3C-gallium phosphide, Zn–vacancy defect pair (ZnGa–VP), charge +1, spin 1/2, about C3v symmetry, nucleus: Ga with 3 P at 2.32 Å, with the most spin, mean of 3 alike by DD-PBE0 on HSE06 geometries (remark: this charge is never the stable one) => N↑ − N↓ in the atom's Voronoi cell 0.201 electrons
rutile TiO2 (P42/mnm), Ru on Ti's site, charge 0, spin 1, about D2h symmetry, nucleus: Ti with 6 O at 1.91 to 1.99 Å, 3.59 Å from the atom with the most spin, mean of 4 alike by r2SCAN on HSE06 geometries => N↑ − N↓ in the atom's Voronoi cell 0.013 electrons